First-principles data

Q: What does LAK with a full core hole on r2SCAN geometries give for an O atom (of a hydroxyl; neighbours Ga at 2.19 Å (which has 6 O), In at 2.25 Å (5 O), In at 2.31 Å (6 O); H at 0.971 Å; 0.97 Å from the defect) at interstitial H (charge +1; as a hydroxyl; nearest metals Ga at 2.5 Å, In at 2.6 Å, Ga at 2.6 Å, In at 2.6 Å and Ga at 2.7 Å) in amorphous In-Ga oxide (In:Ga = 1:5) (remark: such values missed their lab check; a learned potential made the glass)?
A: The change in oxygen K-edge X-ray absorption onset energy from that of the same atom without the defect is 1.94 eV and the O K-edge NEXAFS centroid shift referenced to the same atom without the defect is 0.69 eV.

Task: estimate the r2SCAN with a full core hole result for an O atom (of a hydroxyl; neighbours Ga at 1.87 Å (which has 4 O), Zn at 2.10 Å (5 O); H at 0.985 Å; 0.98 Å from the defect) at interstitial H (charge +1; as a hydroxyl; nearest metals Ga at 2.4 Å, Ga at 2.8 Å, Ga at 2.8 Å, Zn at 2.8 Å and Ga at 2.9 Å) in amorphous In-Ga-Zn oxide (In:Ga:Zn = 1:2:1) (remark: such values missed their lab check; a learned potential made the glass; includes a lasting rearrangement of the glass).
Answer: change in oxygen K-edge X-ray absorption onset energy from that of the same atom without the defect 1.87 eV and O K-edge NEXAFS centroid shift referenced to the same atom without the defect 0.59 eV